Calculations on bismuth replacing copper in copper cobalt sulfide CuCo$_{2}$S$_{4}$ [No. 141] (site fraction 1/4) with PET-MAD-S 1.6 (machine-learned potential) yield a substitution energy of 1.68 eV.
Calculations on Ru substituting for Os in Os [P63/mmc] (1 in 36) with r2SCAN meta-GGA yield a substitution energy of -0.03 eV.
Calculations on boron replacing carbon in Zr$_{2}$CN [No. 166] (site fraction 1/7) with SevenNet-0 (machine-learned potential) yield a substitution energy of 0.74 eV.
Calculations on B substituting for Si in MgZnSiO4 [Imma] (1 in 8) with r2SCAN+rVV10 (remark: doubtful: it includes the strain energy of another functional's geometry) yield a substitution energy of 4.02 eV.
With PBE+rVV10L, we obtain for cobalt replacing lithium in lithium sodium silver oxide LiNaAg$_{2}$O$_{2}$ [No. 15] (site fraction 1/4) (remark: doubtful: it includes the strain energy of another functional's geometry) a substitution energy of 3.10 eV.
Calculations on molybdenum replacing vanadium in tantalum vanadium carbide TaVC [No. 164] (site fraction 1/8) with GGA-PBEsol yield a substitution energy of 0.18 eV.
Calculations on arsenic replacing nitrogen in Ti$_{2}$CN [No. 141] (site fraction 1/8) with MACE-MPA-0 (machine-learned potential) yield a substitution energy of 5.14 eV.
With GGA-PBEsol, we obtain for antimony replacing niobium (site 1 of 2) in NbSiC$_{2}$ [No. 156] (site fraction 1/8) a substitution energy of 3.18 eV.
Calculations on zinc replacing silicon in vanadium silicide VSi$_{2}$ [No. 151] (site fraction 1/18) with DFT-LDA (remark: doubtful: it includes the strain energy of another functional's geometry) yield a substitution energy of 1.10 eV.
With LAK, we obtain for titanium replacing chromium in chromium silicide Cr$_{3}$Si [No. 223] (site fraction 1/24) (remark: doubtful: it includes the strain energy of another functional's geometry) a substitution energy of -0.61 eV.
With SevenNet-l3i5 (machine-learned potential), we obtain for carbon replacing nitrogen (next to 6 Mo) in tungsten molybdenum nitride WMo$_{3}$N$_{4}$ [No. 164] (site fraction 1/16) a substitution energy of 0.32 eV.
With PET-MAD-S 1.6 (machine-learned potential), we obtain for aluminum replacing silicon in Si$_{4}$Ge$_{3}$C [No. 215] (site fraction 1/16) a substitution energy of -0.20 eV.
With DFT-LDA, we obtain for antimony replacing tellurium (next to 3 Hg and 1 Zn) in cadmium mercury zinc telluride Cd$_{2}$HgZnTe$_{4}$ [No. 156] (site fraction 1/16) (remark: doubtful: it includes the strain energy of another functional's geometry) a substitution energy of 0.90 eV.
Calculations on antimony replacing bismuth (site 2 of 2) in GeBi$_{2}$Te$_{4}$ [No. 160] (site fraction 1/8) with DFT-LDA (remark: doubtful: it includes the strain energy of another functional's geometry) yield a substitution energy of 0.22 eV.
Calculations on P substituting for Si (site 1 of 5) in Ge7Si5 [R3] (1 in 10) with PET-OMAD-S (machine-learned potential) yield a substitution energy of 0.26 eV.
With GGA-PBE, we obtain for antimony replacing zinc in magnesium cadmium zinc sulfide Mg$_{2}$CdZnS$_{4}$ [No. 121] (1-in-4 doping, with +1.2% equibiaxial strain parallel to (001)) a substitution energy of 3.39 eV.
With GGA-PBE, we obtain for gallium replacing iridium in IrCuAl$_{4}$ intermetallic [No. 97] (site fraction 1/4) a substitution energy of 2.37 eV.
Calculations on C substituting for B in BSb [F-43m] (1 in 27) with PET-OMat-S+D3(BJ) (machine-learned potential) yield a substitution energy of 1.88 eV.
Calculations on F incorporated on the O sublattice (site 3 of 4) in CsHSO4 [P21/c, no. 14] (1-in-16 replacement) with SevenNet-0 (machine-learned potential) yield a substitution energy of 0.42 eV.
Calculations on As substituting for Se in MoSSe [P-6m2] (under +2% of biaxial strain in the (0001) plane, 1 in 8) with rev-vdW-DF2 yield a substitution energy of 1.53 eV.
With RPBE, we obtain for calcium replacing yttrium in potassium yttrium carbide KYC$_{4}$ [No. 12] (site fraction 1/6) (remark: doubtful: it includes the strain energy of another functional's geometry) a substitution energy of 2.63 eV.
With GGA-PBEsol, we obtain for gold replacing silver in B2 ScAg [No. 221] (site fraction 1/16) a substitution energy of -1.13 eV.
Calculations on oxygen replacing nitrogen (site 2 of 2) in tantalum niobium nitride Ta$_{5}$NbN$_{3}$ [No. 8] (site fraction 1/9) with r2SCAN meta-GGA (remark: doubtful: it includes the strain energy of another functional's geometry) yield a substitution energy of -0.37 eV.
With r2SCAN meta-GGA, we obtain for zinc replacing indium (site 3 of 3) in indium gallium aluminum nitride In$_{3}$GaAl$_{2}$N$_{6}$ [No. 156] (site fraction 1/9) a substitution energy of 0.68 eV.
Calculations on copper replacing nickel in platinum nickel silicide PtNiSi$_{2}$ [No. 26] (site fraction 1/8) with r2SCAN meta-GGA (remark: doubtful: it includes the strain energy of another functional's geometry) yield a substitution energy of 1.41 eV.
Calculations on aluminum replacing germanium in GeSi$_{4}$C [No. 156] (site fraction 1/4) with RPBE (remark: doubtful: it includes the strain energy of another functional's geometry) yield a substitution energy of 0.01 eV.
Calculations on arsenic replacing selenium (site 3 of 4) in tantalum niobium tungsten selenide TaNbW$_{2}$Se$_{8}$ [No. 25] (site fraction 1/16) with r2SCAN+D3(BJ) yield a substitution energy of 1.78 eV.
Calculations on boron replacing nitrogen in tungsten nitride WN [No. 186] (site fraction 1/18) with r2SCAN meta-GGA (remark: doubtful: it includes the strain energy of another functional's geometry) yield a substitution energy of 1.25 eV.
Calculations on yttrium replacing hafnium in hafnium zirconium carbide HfZr$_{3}$C$_{4}$ [No. 65] (1-in-4 doping, with -2.4% equibiaxial strain parallel to (110)) with r2SCAN meta-GGA yield a substitution energy of 2.31 eV.
Calculations on Ag substituting for Ru in RuNiSi4 [P4/mmm] (1 in 4) with DFT-LDA (remark: doubtful: it includes the strain energy of another functional's geometry) yield a substitution energy of 2.16 eV.
Calculations on chlorine replacing tellurium (site 2 of 6) in InSb$_{3}$Te$_{6}$ [No. 160] (site fraction 1/24) with r2SCAN+D3(BJ) yield a substitution energy of -0.48 eV.
Calculations on As substituting for P in MgCdPI [P3m1] (under -1% of biaxial strain in the (0001) plane (on the ordered crystal's own axes), 1 in 9) with MACE-MPA-0 (machine-learned potential) yield a substitution energy of 0.06 eV.